DFT results

La$_2$YFeRu$_2$Si$_6$ (C2, #5) | DFT-LDA (remark: doubtful: it includes the strain energy of another functional's geometry) | E$_{mix}$ (ref. La$_2$YFe$_3$Si$_6$ and La$_2$YRu$_3$Si$_6$, both C2/m): -1.794 meV atom⁻¹